Calculated properties

Task: estimate the DFT-LDA result for the (101) surface of tetragonal intermetallic Sc5RhIn4 [P4/mmm] (12.5 Å thick film).
Answer: theoretical band gap 0.00 eV

Q: What does r2SCAN+rVV10 give for the (110) surface of tetragonal niobium aluminum carbide (NbAlC) [P4/nmm] (11.1 Å thick film)?
A: The theoretical band gap is 0.00 eV.

Task: estimate the DFT (r2SCAN) result for monoclinic intermetallic Fe6Ga2Al [C2/m].
Answer: theoretical band gap 0.00 eV

Task: estimate the HSE06+D3(BJ) result for monoclinic Bi8Se5STe6 [Pm].
Answer: theoretical band gap 0.54 eV

Q: What does hybrid DFT (HSE06) give for a (001) thin film of IrSbAs (~9 Å thick, indexed on the ordered crystal's axes)?
A: The theoretical band gap is 0.00 eV.

Q: What does HISS+SOC give for the (100) surface of ZrPd2Cu [Pmmn] (6.8 Å film)?
A: The theoretical band gap is 0.00 eV.

Q: What does hybrid DFT (HSE06) give for the (010) surface of monoclinic bismuth indium gallium sulfide (BiIn2GaS6) [P2_1/m] (3.8 Å thick film)?
A: The theoretical band gap is 3.34 eV.

Task: estimate the DFT (PBEsol) result for the (100) surface of monoclinic intermetallic Ta5Ru [C2/m] (19.4 Å thick film).
Answer: theoretical band gap 0.00 eV

Q: What does hybrid DFT (HSE06) give for HfZrBi [I4mm]?
A: The theoretical band gap is 0.00 eV.

Task: estimate the DFT-LDA result for Al2PAs [Pmn21].
Answer: theoretical band gap 1.54 eV

Q: What does DFT (r2SCAN) give for the (10-11) surface of trigonal mercury arsenide (HgAs2) [P-3m1] (13.9 Å thick film)?
A: The theoretical band gap is 0.00 eV.

Q: What does HSEsol give for monoclinic LiPoO2Br [P2_1/m]?
A: The theoretical band gap is 4.25 eV.

Q: What does hybrid DFT (HSE06) give for tetragonal intermetallic Ba4Mg5Y [P4/mmm]?
A: The theoretical band gap is 0.00 eV.

Q: What does TM give for the (11-20) surface of Mg2InN [R-3m] (8.0 Å film)?
A: The theoretical band gap is 0.00 eV.

Q: What does DFT (r2SCAN) give for the (001) surface of orthorhombic intermetallic Ti2Pt3 [Cmcm] (6.9 Å thick film)?
A: The theoretical band gap is 0.00 eV.

Task: estimate the DFT (r2SCAN) result for Al2GeTe [I-42d].
Answer: theoretical band gap 1.36 eV